Q: What does TPSS give for MgAgP (P4/nmm) (remark: doubtful: it includes the strain energy of another functional's geometry)?
A: The ΔE_f is -0.32 eV/atom.

Q: What does DFT-HSE06 give for In4NAs3 (R3m) (-2.4% biaxial strain in the (0001) plane)?
A: The V/N is 24.2 Å³ per atom.